Simulation summary

Task: estimate the r2SCAN result for CoPtSi4 in P4/mmm.
Answer: permittivity at 633 nm (ε1) 1.4 and permittivity at 633 nm (ε2) 8.6

Task: estimate the r2SCAN result for HoIn3 in Pm-3m.
Answer: permittivity at 633 nm (ε1) -15 and permittivity at 633 nm (ε2) 33